Calculations on tetrakis(dimethylamido)molybdenum adsorbed on amorphous HfO<sub>2</sub> surface bearing 6.7 OH groups per nm² (supercell area 1.19 nm², p<sub>gas</sub> = 10 Pa) with transition-state theory on r2SCAN+rVV10 (remark: not checked against measurements; a structure isn't fully relaxed; one patch of a glass that a learned potential made) yield a log10 of the equilibrium fractional coverage by the intact molecule, ignoring reactions (250 °C) of -5.9.

Calculations on tris(acetylacetonato)ruthenium adsorbed on bare Ru(0001) surface (supercell area 1.57 nm², p<sub>gas</sub> = 10 Pa) with transition-state theory on rev-vdW-DF2//r2SCAN+rVV10 (remark: this method missed its lab check on desorption; crowded by its periodic images; the adsorbed molecule has a nearly broken bond) yield a log10 of the equilibrium fractional coverage by the intact molecule, ignoring reactions (250 °C) of 0.0.

With transition-state theory on rev-vdW-DF2//r2SCAN+rVV10, we obtain for tricarbonyl(trimethylenemethane)ruthenium adsorbed on a full inhibitor layer of pivalic acid (bound by tBuCOOH → C5H9O2* + ½ H2; 3.4 per nm²), less one molecule per cell, on bare Cu(111) (1.48 nm² cell, gas at 10 Pa) (remark: not checked against measurements; the inhibitors move aside, over an unknown barrier; with estimated vibrations) a log10 of the equilibrium fractional coverage by the intact molecule, ignoring reactions (250 °C) of -10.7.

With transition-state theory on ωB97M-V//r2SCAN+rVV10, we obtain for bis(1-dimethylamino-2-propoxo)nickel adsorbed on a full inhibitor layer of (dimethylamino)trimethylsilane (bound by SiMe3(NMe2) + H* → SiC3H9* + C2H7N; 2.8 per nm²), less one molecule per cell, on amorphous SiO2 with 4.1 OH per nm² (1.45 nm² cell, gas at 10 Pa) (remark: not checked against measurements; one patch of a glass that a learned potential made; the slab has a lower form; with estimated vibrations) a log10 of the equilibrium fractional coverage by the intact molecule, ignoring reactions (250 °C) of -5.8.

With transition-state theory on optB88-vdW//r2SCAN+rVV10, we obtain for tetrakis(dimethylamido)hafnium adsorbed on a full inhibitor layer of pinacolborane (bound by HBpin → BC6H12O2* + ½ H2; 2.7 per nm²), less one molecule per cell, on bare W(110) (1.48 nm² cell, gas at 10 Pa) (remark: not checked against measurements; with estimated vibrations) a log10 of the equilibrium fractional coverage by the intact molecule, ignoring reactions (250 °C) of -2.9.

With transition-state theory on rev-vdW-DF2//r2SCAN+rVV10, we obtain for trihydrido(trimethylamine)aluminium adsorbed on TiN(100) (clean surface) (supercell area 1.16 nm², p<sub>gas</sub> = 10 Pa) (remark: not checked against measurements; its electronic state is in doubt) a log10 of the equilibrium fractional coverage by the intact molecule, ignoring reactions (250 °C) of 0.0.

With transition-state theory on rev-vdW-DF2//r2SCAN+rVV10, we obtain for MoO2Cl2 adsorbed on a full inhibitor layer of butanethiol (bound by BuSH → C4H9S* + ½ H2; 5.9 per nm²), less one molecule per cell, on bare Mo(110) (1.54 nm² cell, gas at 10 Pa) (remark: not checked against measurements; it binds more strongly between the inhibitors; the adsorbed precursor is ionized, so this holds only at about one per cell; with estimated vibrations) a log10 of the equilibrium fractional coverage by the intact molecule, ignoring reactions (400 °C) of -7.8.

Calculations on MoO2Cl2 adsorbed on a full inhibitor layer of 3-hexyne (bound by hexyne + H* → C6H11*; 2.7 per nm²) on amorphous WO<sub>3</sub> surface bearing 4.1 OH groups per square nanometer, a model of the native oxide on W metal (supercell area 1.46 nm², p<sub>gas</sub> = 10 Pa) with transition-state theory on HSE06-D3(BJ)//r2SCAN+rVV10 (remark: not checked against measurements; one patch of a glass that a learned potential made; with estimated vibrations) yield a log10 of the equilibrium fractional coverage by the intact molecule, ignoring reactions (400 °C) of -8.5.

Calculations on HfCl4 adsorbed on a full inhibitor layer of (3-aminopropyl)triethoxysilane (bound by APTES → SiC9H22NO3* + H*; 1.7 per nm²), less one molecule per cell, on a-Si<sub>3</sub>N<sub>4</sub> with an areal density of 4.3 per nm² for NH<sub>2</sub> and 4.3 per nm² for NH (supercell area 1.16 nm², p<sub>gas</sub> = 10 Pa) with transition-state theory on r2SCAN+rVV10 (remark: not checked against measurements; one patch of a glass that a learned potential made; the slab has a lower form; with estimated vibrations) yield a log10 of the equilibrium fractional coverage by the intact molecule, ignoring reactions (250 °C) of 0.0.

With transition-state theory on optB88-vdW//r2SCAN+rVV10, we obtain for tricarbonyl(trimethylenemethane)ruthenium adsorbed on a full inhibitor layer of (dimethylamino)trimethylsilane (bound by SiMe3(NMe2) → SiC5H14N* + ½ H2; 1.9 per nm²) on bare Ir(111) surface (supercell area 1.59 nm², p<sub>gas</sub> = 10 Pa) (remark: not checked against measurements; it binds more strongly between the inhibitors; rates may be too high at low temperature; with estimated vibrations) a log10 of the equilibrium fractional coverage by the intact molecule, ignoring reactions (250 °C) of -7.1.

With transition-state theory on r2SCAN+rVV10, we obtain for H2 adsorbed on amorphous MoO3 with 4.1 OH per nm² (a model of molybdenum's native oxide), carrying the product of Ru(dmbd)(CO)3 → Ru(dmbd)(CO)2* + CO (supercell area 1.46 nm², p<sub>gas</sub> = 10 Pa) (remark: not checked against measurements; one patch of a glass that a learned potential made; the precursor's own reaction is doubtful) a log10 of the equilibrium fractional coverage by the intact molecule, ignoring reactions (250 °C) of -9.6.

With transition-state theory on HSE06-D3(BJ)//r2SCAN+rVV10, we obtain for H2 adsorbed on product state of Ru(chd)(CO)<sub>3</sub> → Ru(chd)(CO)<sub>2</sub>* + CO on amorphous Al<sub>2</sub>O<sub>3</sub> with 7.2 OH per nm² (supercell area 1.11 nm², p<sub>gas</sub> = 10 Pa) (remark: not checked against measurements; one patch of a glass that a learned potential made; the slab has a lower form) a log10 of the equilibrium fractional coverage by the intact molecule, ignoring reactions (250 °C) of -7.7.